Calculated properties

DFT-PBE predicts that InGaAl2P2N2 in Pm has a N–neighbour distance averaged over the 4 closest atoms of 2.079 Å and a P–neighbour distance averaged over the 4 closest atoms of 2.366 Å.